Calculated properties

| crystal | space group | theory | result |
|---|---|---|---|
| La8Ir5Ag | I-4 | DFT (r2SCAN) | states at the Fermi level per eV per atom of its element (La 5d) 0.28; states at the Fermi level per eV per atom of its element (La 4f) 0.034; states at the Fermi level per eV per atom of its element (Ir 5d) 0.083; states at the Fermi level per eV per atom of its element (Ag 4d) 0.018 |
| Si7C | P-43m | DFT (r2SCAN) | states at the Fermi level per eV per atom of its element (Si 3p) 0.020; states at the Fermi level per eV per atom of its element (C 2p) 0.016 |